{"formula": "VGa", "sg": "Cmcm", "xc": "PBEsol", "remark": "without LO-TO splitting", "ω_max(Γ) [cm^-1]": 315}
{"formula": "LiIrSe2", "sg": "R-3m", "case": "(11-20) in-plane biaxial strain of +3%", "xc": "PBEsol", "remark": "without LO-TO splitting", "ω_max(Γ) [cm^-1]": 216}
{"formula": "Pd2NiSn", "sg": "Fm-3m", "xc": "SevenNet-0 (machine-learned potential)", "remark": "without LO-TO splitting", "ω_max(Γ) [cm^-1]": 150}
{"formula": "CrNb", "sg": "Pm-3m", "xc": "r2SCAN", "remark": "without LO-TO splitting", "ω_max(Γ) [cm^-1]": 279}
{"formula": "Rh2PtSn", "sg": "P4/mmm", "xc": "PET-OMat-S (machine-learned potential)", "remark": "without LO-TO splitting", "ω_max(Γ) [cm^-1]": 202}
{"formula": "Hf2Ti2P", "sg": "P-3m1", "xc": "PBEsol", "remark": "without LO-TO splitting", "ω_max(Γ) [cm^-1]": 392}
{"formula": "CuHf2P3", "sg": "P-4m2", "xc": "PBEsol", "remark": "without LO-TO splitting", "ω_max(Γ) [cm^-1]": 333}
{"formula": "Zr2TaSiC4", "sg": "P3m1", "case": "(11-20) in-plane biaxial strain of -1.5%", "xc": "MACE-MPA-0 (machine-learned potential)", "remark": "without LO-TO splitting", "ω_max(Γ) [cm^-1]": 647}
{"formula": "Cd2SnPbGe2P2As2", "sg": "P1", "case": "+0.8% biaxial strain in the (100) plane", "xc": "r2SCAN", "remark": "without LO-TO splitting", "ω_max(Γ) [cm^-1]": 319}
{"formula": "CsLiTiF6", "sg": "P312", "xc": "r2SCAN", "remark": "without LO-TO splitting", "ω_max(Γ) [cm^-1]": 614}
{"formula": "Cd2Zn3", "sg": "P-3m1", "xc": "HSE06", "remark": "without LO-TO splitting", "ω_max(Γ) [cm^-1]": 190}
{"formula": "ordered In0.6Al0.4P0.6As0.4", "sg": "Imm2", "case": "(001) plane strained biaxially by +2%, remaining dimensions unchanged", "xc": "r2SCAN", "remark": "without LO-TO splitting", "ω_max(Γ) [cm^-1]": 397}
{"formula": "HfCuCd", "sg": "P4/nmm", "xc": "SevenNet-l3i5 (machine-learned potential)", "remark": "without LO-TO splitting", "ω_max(Γ) [cm^-1]": 207}
{"formula": "ordered BeZn1.5Cd0.5SeTe2", "sg": "C2", "case": "uniaxial [100] strain of +1%", "xc": "PBEsol", "remark": "without LO-TO splitting", "ω_max(Γ) [cm^-1]": 464}
{"formula": "BaTiMnAs2O", "sg": "Pmmm", "xc": "r2SCAN", "remark": "without LO-TO splitting", "ω_max(Γ) [cm^-1]": 455}
{"formula": "K2InScS4", "sg": "P-3m1", "xc": "PBEsol", "remark": "without LO-TO splitting", "ω_max(Γ) [cm^-1]": 345}